Simulation summary

Task: estimate the DFT (r2SCAN) result for a Be-for-Ta substitution (Be_Ta) in LiNbO3-type lithium metatantalate (remark: this charge state isn't settled).
Answer: local moment on the Be atom (charge +2, in its PAW sphere) 0.00 μB and local moment on the Be atom (charge 0, in its PAW sphere) -0.01 μB